First-principles data

optB86b-vdW gives Ge_Si (next to 3 Co, 1 Ni and 1 Si) in NiCoHfSi2 (space group C2/m, #12) (1/12 substitution) (remark: doubtful: it includes the strain energy of another functional's geometry) a substitution energy E_sub of 0.76 eV.
In the lab, bulk IrO2 (rutile, P42/mnm) shows a band gap of 0 eV (metallic, no gap). PBEsol predicts that the (001) facet of pyrite-type IrO2 (film 9.7 angstroms in thickness) has a computed band gap of 0.00 eV.
r2SCAN gives the (110) surface of Heusler TiCo2Sn (space group Fm-3m) (4.2 Å film) (remark: doubtful) a DOS near E_F (about ±0.2 eV) of 0.723 states/eV per atom, a spin polarisation of the electronic states near the Fermi level of -31.48 % and a maximum atom-resolved spin moment of 1.007 μ_B.
PBEsol gives Cu_Ca (site 1 of 3) in ZnCaO2 (space group P3m1, #156) (1/12 substitution) a substitution energy E_sub of 5.24 eV.
PW91 gives the (110) surface of IrNi2Cu (space group Pmmm) (6.3 Å film) a DOS near E_F (about ±0.2 eV) of 1.733 states/eV per atom.
MACE-MPA-0 (machine-learned potential) gives HfTiS4 (space group Pc) (remark: without LO-TO splitting) a highest phonon wavenumber at q = 0 (without LO–TO splitting) of 327 cm^-1.
PBEsol predicts that Hf_Zr in ZrS (space group Pmmn, #59) (12.5% Hf-doped, under +1% (100) epitaxial strain) has a DOS near E_F (about ±0.4 eV) of 0.604 states/eV per atom.
When GaS (P63/mmc) is measured, the smallest direct gap is 3.05 eV (hexagonal). HSE06 gives β-GaS (space group P63/mmc) a computed minimum direct energy gap of 2.595 eV.